According to hybrid DFT (HSE06), N on O's site near the interface of amorphous HfO2 on amorphous In3GaZn2O8 (6.4 Å into the amorphous In3GaZn2O8 from interface 1, at a site bonded to 1 Ga + 2 In + 1 Zn) (remark: one site in one model; a metastable level; the glass itself may hold the carrier; this method missed its lab check; includes rebonding) has an ε_vert(0→-1) − E_VBM(a-In3GaZn2O8) of 2.98 eV, a lattice relaxation energy following the vertical 0 → -1 transition of 1.25 eV, an ε_vert(-1→0) − E_VBM(a-In3GaZn2O8) of 0.57 eV, a lattice relaxation energy following the vertical -1 → 0 transition of 1.16 eV and a ΔQ (0/-1) of 9.1 amu^½ Å.